Formula  Space group  Case  Functional  Result
LaMnHfTiO6  P2/c  neutral missing O atom (v_O)  r²SCAN  net magnetic moment of the vacancy supercell relative to the pristine supercell 0.00 Bohr magnetons
Cs6TaO4  C2221  (100) surface plane  r²SCAN+rVV10  WF 1.91 eV